When Zn2In3 [P63/mmc] is calculated with r2SCAN, the 3d-projected local density of states at the Fermi level per eV per zinc atom is 0.010, the 5s-projected local density of states at the Fermi level per eV per indium atom is 0.10 and the 5p-projected local density of states at the Fermi level per eV per indium atom is 0.34.